With PBE, we obtain for Ge3Si (Cm) a compression modulus of 67 GPa.
Calculations on O6 Pb2 Ti1 Zr1 (No. 44) with r²SCAN (remark: doubtful: the cell's symmetry or starting geometry may have kept it from a lower structure) yield a hole conductivity effective mass (directional harmonic mean) of 0.540 m_e.
Calculations on Ge4 Si3 Sn1 (No. 38) (biaxially strained by -3% in the (001) plane) with CHGNet 0.3.0 (machine-learned potential) yield a mean atomic volume of 23.5 Å^3/atom.
Calculations on Hg1 Se2 Zn1 (No. 160) (biaxially strained by +0.8% in the (112̄0) plane) with PBE yield a mean atomic volume of 27.2 Å^3/atom.
With r²SCAN, we obtain for O4 Si1 Sn1 (No. 3) (-1% [010] uniaxial strain) a unit-cell parameter a of 5.758 angstrom, a b of 5.210 angstrom, a length of lattice vector c of 8.403 angstrom, a density of 4.206 g/cm3, an average nearest-neighbour interatomic distance of 1.713 angstrom and a shortest center-to-vertex distance in the Si coordination polyhedron of 1.616 angstrom.
Calculations on Co2 F1 N1 (No. 160) with PBEsol (remark: doubtful) yield a DOS near EF (about ±0.2 eV) of 0.439 states/eV per atom and a degree of spin polarisation around EF of -0.41 %.
With PBEsol, we obtain for Zr3N2 (R-3c) (-0.5% biaxial strain in the (10-10) plane) a mean atomic volume of 14.0 Å^3/atom.
With LDA, we obtain for Al4 As3 (No. 166) (remark: doubtful: it includes the strain energy of another functional's geometry) an enthalpy of formation of -0.19 eV per atom.
With HSE06@PBE, we obtain for Au1 Cs3 Te1 (No. 194) a calculated smallest valence-to-conduction band gap at the same k-point of 2.705 eV.
With AM05, we obtain for MnNiGaSn (F-43m) a calculated band gap of 0.00 eV.
With PBE, we obtain for Co1 Mo7 (No. 65) a net magnetization of 0.23 Bohr magnetons per atom.
With PBEsol, we obtain for YScInN3 (Imm2) a mean atomic volume of 12.7 Å^3/atom.
With optB88-vdW, we obtain for Al1 N5 Ti4 (No. 166) a DOS near EF (about ±0.2 eV) of 0.303 states/eV per atom.
Calculations on Cd3 Ga2 O6 (No. 160) (-1.5% [112̄0] uniaxial strain) with PBEsol yield a mean atomic volume of 13.2 Å^3/atom.
Calculations on Ge1 Si11 (No. 8) with Tersoff (force field) (remark: without LO-TO splitting) yield a highest optical phonon frequency at Γ of 533 cm⁻¹.
Calculations on Mg1 O6 Sr2 W1 (No. 124) with PBE yield a mean atomic volume of 13.0 Å^3/atom.
Calculations on Bi1 Ca2 O6 Ta1 (No. 123) with LDA yield a DOS near EF (about ±0.2 eV) of 0.104 states/eV per atom.
Calculations on Re1 S8 Ta1 W2 (No. 187) with r2SCAN+D3(BJ) yield a DOS near EF (about ±0.4 eV) of 0.320 states/eV per atom, a degree of spin polarisation around EF of 23.64 % and a maximum atom-resolved spin moment of 0.489 μB.
With PBEsol+D3(BJ), we obtain for Ge2 N2 O1 (No. 44) a hole conductivity effective mass (directional harmonic mean) of 1.458 m_e.
With MACE-MPA-0 (machine-learned potential), we obtain for Hf2 S6 Zr1 (No. 71) a mean atomic volume of 20.3 Å^3/atom.
With WC, we obtain for rock salt ScS (No. 225) (biaxially strained by +2% in the (001) plane, cell otherwise fixed) a DOS near EF (about ±0.2 eV) of 0.537 states/eV per atom, a Fermi-surface average of vF of 7.144 10⁵ m/s, a strain energy per atom of 12.26 meV/atom and an average in-plane normal stress (+ tensile, − compressive) of 5.241 GPa.
With PBE, we obtain for AlB2N3 (Cmc21) (-1.6% biaxial strain in the (010) plane) a calculated smallest valence-to-conduction band gap at the same k-point of 4.110 eV.
Calculations on Cd1 Mg1 S1 Se1 (No. 156) (+1.5% [11̄00] uniaxial strain) with LDA yield a mean atomic volume of 24.7 Å^3/atom.
With PBEsol, we obtain for a sheet of InGaS2 (on the lattice of InGaSe2) (remark: doubtful) an ionization potential of 6.20 eV.